Simulation summary

Task: estimate the r²SCAN result for an O atom (bonded to 1 Ga and 2 Zn; 2.84 Å from the defect) at interstitial H (charge -1; as H on metal; nearest metals Zn at 1.6 Å, Zn at 1.7 Å, Zn at 2.9 Å, Ga at 3.0 Å and Zn at 3.2 Å) in amorphous Ga-Zn oxide (Ga:Zn = 1:2) (remark: not checked against measurements; a learned potential made the glass; usually not the lowest form at this charge; without the cell's charged background, about 0.2 eV higher per unit of positive charge; with the core hole its sign may differ).
Answer: initial-state O 1s core-level binding energy shift relative to the O average in the defect-free film -0.38 eV and initial-state O 1s core-level binding energy shift relative to the same atom in the defect-free structure 0.01 eV

Q: What does HSE06 give for Bi$_\text{Mg}$ in cubic magnesium oxide (Fm$\bar{3}$m, #225) (in the q = +1 charge state)?
A: The Bi-O bond length (6 nearest O atoms) is 2.24 angstrom and the Bi–O bond-stretching stiffness for each of the 6 O atoms closest to Bi is 6.4 eV/Å².

Task: estimate the PBEsol result for the Al solute–vacancy exchange jump into a neighboring Cu site of cubic copper (Fm$\bar{3}$m, #225) (jump vector (0, 0.5, 0.5) in fractional coordinates, jump length 2.53 Å) (remark: not checked against measurements).
Answer: migration barrier 0.59 eV

Task: estimate the transition-state theory on rev-vdW-DF2//r²SCAN+rVV10 result for the etch step (*O)2Si(OH)2 + H2O(g) → (*O)Si(OH)3 + *OH (H2O breaking the Si-O back bond; once the site has reacted with 1 H2O) on amorphous SiO$_{2}$ slab terminated with OH at an areal density of 4.1 nm⁻² (scission of the 1.63 Å bond at the Si with starting Si-O bonds of 1.61, 1.63, 1.63 and 1.63 Å, in-plane cell area 1.45 nm²) (remark: r2SCAN+rVV10 missed its lab check on barriers; one patch of a glass that a learned potential made; one site of one small amorphous model; the surface is metastable, as it has a lower form).
Answer: log10 of the elementary-step rate per free surface site in s⁻¹ from the gas at p = 1 Torr and T = 250 °C -6.7, log10 of the elementary-step rate per free surface site in s⁻¹ from the gas at p = 1 Torr and T = 600 °C -3.3, log10(k/s⁻¹) for barrier crossing from the adsorbed state at 25 °C -13.3, log10(k/s⁻¹) for barrier crossing from the adsorbed state at 250 °C -2.5 and log10(k/s⁻¹) for barrier crossing from the adsorbed state at 600 °C 3.2

Task: estimate the r²SCAN+rVV10 result for an isolated slab with 8 metal-atom layers built from bulk ferroelectric Pca21 ZrO$_{2}$ in the (101) orientation (c as the polar axis, uptake of 4 H$_{2}$O per surface in a 37 Å² cell) (remark: not checked against measurements; it may have no barrier to the lower form; some molecules are loosely bound and turn easily; sensitive to the arrangement of H; only metastable; the k-mesh can miss a band edge).
Answer: ionization energy at the positive polar face 3.96 eV, E$_{vac}$ − E$_{VBM}$ at the negative polar surface 6.86 eV, E$_{vac}$ − E$_{CBM}$ at the positive polar face 0.76 eV, E$_{ea}$ (negatively polarised face) 3.66 eV and computed band gap (counting any surface states) 3.20 eV

Task: estimate the HSE06 ΔSCF on r²SCAN+rVV10 geometries result for a Cl atom (bonded to 3 Zn of the surface) of reacted MoO2Cl2 (split into ClMoO2 (on F, O and Zn) and Cl (on Zn)) on fluorinated wurtzite ZnO(10-10), with 11.9 F per nm² (coverage 0.75 per nm²) (remark: its lab check passed, but had no case like this; the surface is metastable, as it has a lower form; other products may be lower).
Answer: E$_{B}$(Cl 2p3/2) (adsorbate-free surface E$_{vac}$ = 0, calibrated to one experimental line) 206.11 eV

Q: What does LAK + Landauer transport give for the Σ9 (221)[1-10] symmetric tilt grain boundary in rock-salt TiN (remark: the same calculation in r2SCAN missed its lab check on pure metals' clean boundaries)?
A: The area-specific resistance is 1.30 fΩ m², the average probability of electron reflection is 63.0 % and the Landauer conductance per unit area is 0.4825 ×10¹⁵ S/m².

Q: What does rev-vdW-DF2 give for Ru(acac)2(CO)2 adsorbed on Ru/Si-terminated CsCl-type RuSi(110) (acac: acetylacetonate) (remark: this method missed its lab check)?
A: The adsorption energy (negative values indicate binding) is -0.99 eV and the E$_{f}$ (vs. Ru(s), CH$_{4}$(g), H$_{2}$O(g), H$_{2}$(g)) is 13.42 eV.

Task: estimate the PBE0-D3(BJ)//ωB97X-D3(BJ) result for the gas-phase dissociative electron attachment e⁻ + SiF3(OCH2CF3) → SiF3⁻ + OCH2CF3 (remark: not checked against measurements).
Answer: 0 K thermochemical threshold energy 2.79 eV

Task: estimate the RPBE result for cubic PtAg$_{3}$ (Pm$\bar{3}$m, #221) (remark: not checked against measurements).
Answer: squared intraband plasma frequency in energy units, ħ²ω_p² 43.8 eV²

Task: estimate the PBEsol at r²SCAN's lattice result for a F$_\text{O}$-Va$_\text{Si}$ pair in sinoite (disilicon dinitride oxide) (C1-symmetric defect with net charge -3).
Answer: F–Si bond length at the defect 1.585 angstrom

Task: estimate the r²SCAN result for a free-standing 4.97 nm thick (111) film of NiSi2 (Fm-3m) (48 atomic layers, both faces Si-terminated and cut 0.78 Å above the next Ni layer, 300 K, current along [1-21]) (remark: not checked against measurements).
Answer: ballistic Landauer conductance per width 30.6 G₀/nm, ballistic conductance per unit area 0.477 ×10¹⁵ S/m², specific ballistic conductance (G/A) divided by its bulk value 0.834 and fraction of bulk conductivity at the same constant scattering time 0.706

Task: estimate the HSE06 (relaxed in HSE06) result for one H atom captured by and sitting in an O vacancy of amorphous InGaZnO$_{4}$ (45 electron-trapping sites sampled, Fermi level at the CBM) (remark: a learned potential made the glass; not checked against measurements).
Answer: sites stable in the +1 charge state, as a share of all sites 100 %

Q: What does HSE06 give for Mo$_\text{i}$ in monoclinic hafnium oxide (remark: a lower state may be missing; less sure for a partly filled d or f shell; the host's gap may be too narrow; this method missed its lab check)?
A: The (+5/+4) thermodynamic transition level above the valence band edge is 1.31 eV, the (+5/+4) thermodynamic transition level below the conduction band edge is 4.38 eV, the (+4/+3) thermodynamic transition level above the valence band edge is 1.91 eV, the (+4/+3) thermodynamic transition level below the conduction band edge is 3.77 eV, the (+3/+2) thermodynamic transition level above the valence band edge is 2.70 eV and the (+3/+2) thermodynamic transition level below the conduction band edge is 2.99 eV.

Q: What does rev-vdW-DF2 give for CH$_{3}$NH$_{2}$_ads → CH$_{2}$NH$_{2}$_ads + H_ads on silicon-terminated Mo$_{3}$Si(110)?
A: The r(C···H) of the scissile bond in the transition structure is 1.61 angstrom, the magnitude of the TS imaginary frequency with the slab atoms held fixed is 933 cm⁻¹, the net Bader charge of the adsorbate at the transition state is -0.12 e and the ZPE correction to E$_{a}$,fwd is -0.18 eV.

Q: What does r²SCAN+rVV10 on rescaled PBEsol geometries give for cleavage through a sheet of Al on Co sites in the (0001) plane of Co (P63/mmc) (4.78 Al per nm² or 1 per 4 primitive cells of the plane, neutral cell, cut between atomic planes 1.98 Å apart) (remark: the same calculation in PBEsol missed its lab check)?
A: The segregation energy per Al atom from the bulk to the relaxed fracture surface (negative for an embrittler) is -0.66 eV and the relative change in relaxed cleavage energy compared with the pristine crystal is -9.9 %.

Q: What does HSE06 (partly with r²SCAN force constants) + T-matrix and Boltzmann transport give for Ag$_\text{C}$ in 3C-silicon carbide (q = +3, defect density 1×10²⁰ cm⁻³, RTA at 300 K, without phonon-carrier scattering) (remark: the same calculation in r2SCAN missed its lab check on dopants that give free carriers; the defect's scattering is probably a little low; from a small supercell, whose images affect the defect strongly)?
A: The phonon frequency at 50% thermal conductivity accumulation is 5.3 THz and the phonon mean free path at 50% cumulative thermal conductivity is 200 nm.

Q: What does optB88-vdW//rev-vdW-DF2 give for H$_{2}$* → 2 H* on O-precovered Rh(111) (9.9 O/nm²) (supercell area of 1.01 nm²) (remark: the same calculation in rev-vdW-DF2 missed its lab check on clean surfaces' barriers; the layer rearranges into a higher form than its reference, and a lower one may exist; the search may have missed a lower arrangement of the layer; getting through the layer probably has a higher barrier; it binds differently on the clean surface)?
A: The ΔE$_{TS}$ relative to the clean surface (gas-phase reference for both) is 0.83 eV.

Q: What does transition-state theory on rev-vdW-DF2//r²SCAN+rVV10 give for the reaction Si-H* + Ru(C6H6)(chd) → Si-Ru(chd)(C6H6·H)* (Ru(C6H6)(chd) = (benzene)(1,3-cyclohexadiene)ruthenium) on Si(100)-(2×1):H with one H per dimer atom (1.18 nm² surface unit cell, gas-phase pressure of 10 Pa) (remark: this method missed its lab check on sticking probabilities; a higher saddle may lie on the way; a lower path may exist; an unconfirmed saddle; the product can fall back, so it assumes a further step that takes 1 s)?
A: The log10 of the net rate per site in s⁻¹ at 150 °C, ignoring competing reactions is -10.2, the log10 of the net rate per site in s⁻¹ at 250 °C, ignoring competing reactions is -11.2, the log10 of the net rate per site in s⁻¹ at 350 °C, ignoring competing reactions is -11.8 and the log10 of the net rate per site in s⁻¹ at 450 °C, ignoring competing reactions is -12.2.

Task: estimate the r²SCAN result for Va$_\text{Cu}$ in orthorhombic Cu$_{3}$Al (Pmmn, #59) (a < b setting) (remark: not checked against measurements).
Answer: pressure derivative of the migration enthalpy, ∂H$_{m}$/∂p, for hops along b 2.2 Å3, ν$_{0}$ (Vineyard), b-axis hop 7.4 THz and unstable-mode frequency (magnitude) at the saddle point for diffusion along the b axis 2.6 THz

Task: estimate the r²SCAN result for a Ga atom (bonded to 5 O; to 4 O without the defect; 2.61 Å from the defect) at interstitial H (charge +1; as a hydroxyl; nearest metals Ga at 2.5 Å, Ga at 2.6 Å, In at 2.7 Å, In at 2.8 Å and In at 2.9 Å) in amorphous In-Ga mixed oxide with a molar In-to-Ga ratio of 2:1 (remark: such values missed their lab check; a learned potential made the glass).
Answer: ⁷¹Ga quadrupole coupling constant (C_Q) 17.9 MHz and EFG asymmetry parameter η 0.65

Q: What does PBEsol on r²SCAN geometries give for an additional phosphorus atom in the amorphous Ta$_{36}$Si$_{14}$N$_{50}$ matrix (geometry-optimized from the largest cavities, site average) (remark: the same calculation in r2SCAN missed its lab check; a learned potential made the glass; the glass settled further at some sites; single hops understate the barrier to diffusion)?
A: The min E$_{m}$ (single hop) is 1.12 eV and the E$_{sol}$(TS) of the lowest-barrier hop, ref. bulk P is 1.16 eV.

Q: What does r²SCAN give for glide on (10$\bar{1}$0) with slip vector 1/3[$\bar{1}$2$\bar{1}$0] in hexagonal zirconium (P6$_{3}$/mmc, #194) (2% in-plane biaxial tension (strain))?
A: The Burgers vector magnitude of the slip is 3.310 angstrom.

Task: estimate the r²SCAN+rVV10 result for rocksalt-structured AlN with substitutional Sc at a cation fraction of 25% (cell and ions relaxed to zero stress, single Al$_{36}$Sc$_{12}$N$_{48}$ SQS cell) (remark: this method missed its lab check).
Answer: energy difference from the wurtzite phase, E − E$_{wurtzite}$ 169.0 meV per formula unit

Q: What does rev-vdW-DF2 give for the reaction chain-C6* → 2 CCC* on Al/Rh-terminated RhAl(110) (chain-C6: a chain of bare carbon atoms) (remark: a much lower path may exist)?
A: The TS bond distance of the cleaving C–C bond is 2.38 angstrom, the magnitude of the TS imaginary frequency with the slab atoms held fixed is 193 cm⁻¹, the net Bader charge of the adsorbate at the transition state is -3.55 e and the ZPE correction to E$_{a}$,fwd is -0.05 eV.

Task: estimate the HSE06 on r²SCAN+rVV10 geometries result for monoclinic (P21/c) ZrO2 with Al on 12.5% of the cation sites, Ti on 6.25% of the cation sites and compensating vacancies on 3.12% of the O sites (stress-free, one quasi-random Zr26Al4Ti2O62 cell) (remark: not checked against measurements).
Answer: energy above the polar orthorhombic phase (Pca2_1) -68.5 meV per formula unit

Q: What does r²SCAN-D4//ωB97X-D3(BJ) give for the gas-phase dissociative electron attachment e⁻ + SiHFI → SiHI + F⁻ (remark: not checked against measurements)?
A: The 0 K thermochemical threshold energy is 2.01 eV.

Task: estimate the transition-state theory on optB88-vdW//r²SCAN+rVV10 result for the reaction N-H* + MoCl5 → N-MoCl4* + HCl at a full inhibitor layer of acetic acid (bound by AcOH + NH2* → C2H3O2* + NH3; 4.3 per nm²) on amorphous Si3N4 with 4.3 NH2 and 4.3 NH per nm² (1.16 nm² cell, gas at 10 Pa) (remark: not checked against measurements; a higher saddle may lie on the way; from a constrained structure, not a true saddle; its edge-sharing tetrahedra may be unusually reactive; one patch of a glass that a learned potential made; the slab has a lower form; with estimated vibrations).
Answer: Arrhenius activation energy at 400 °C, relative to the adsorbed state 0.50 eV, log10 k$_{fwd}$ (k$_{fwd}$ in s⁻¹, adsorbed reactant) at 400 °C 9.4 and log10 of the reactive sticking probability at 400 °C -3.3

Q: What does ωB97M(2)//PBE0-D3(BJ) give for the gas-phase reaction Ge(nPr)Cl3 → GeHCl3 + propene (remark: not checked against measurements)?
A: The enthalpy of activation at 298 K (one step) is 336.3 kJ/mol.

Q: What does r²SCAN give for a Ga atom (with a share of the trapped electrons; neighbours O at 1.81, 1.93 and 1.99 Å; nearest metal Ga at 2.59 Å; 1.4 Å from the defect) at an O vacancy (charge 0; the missing O was bonded to 2 Ga and 2 Zn; nearest metals Ga at 1.4 Å, Ga at 1.6 Å, Zn at 2.1 Å, Zn at 2.6 Å and Ga at 3.4 Å) in amorphous Ga-Zn mixed oxide with a molar Ga-to-Zn ratio of 2:1 (remark: such values missed their lab check; a learned potential made the glass)?
A: The ⁷¹Ga quadrupole coupling constant (C_Q) is -24.0 MHz and the EFG asymmetry parameter η is 0.56.

Task: estimate the DD-r²SCAN result for Ge on Ga's site next to a vacancy of Ga in β-Ga2O3 (C2/m) (in its lowest form at each charge) (remark: its two charges lie on unlike sites or axes; not checked against measurements).
Answer: (0/-2) thermodynamic transition level above the valence band edge 2.48 eV, pressure coefficient of the (0/-2) transition level relative to the valence band maximum 19 meV/GPa and pressure coefficient of E$_{C}$ − ε(0/-2) 26 meV/GPa

Q: What does HSE06 give for iron interstitial embedded in the layer of an unsupported 2H-MoSe$_{2}$ monolayer (remark: the same atoms are lower as another defect; such values missed their lab check)?
A: The (+1/0) thermodynamic transition level above the valence band edge is 1.13 eV, the donor ionization energy (+1/0) is 0.84 eV, the ε(+1/0) vs. vacuum is -4.59 eV, the acceptor ionization energy (0/-1) is 1.70 eV, the (0/-1) thermodynamic transition level below the conduction band edge is 0.28 eV and the ε(0/-1) vs. vacuum is -4.02 eV.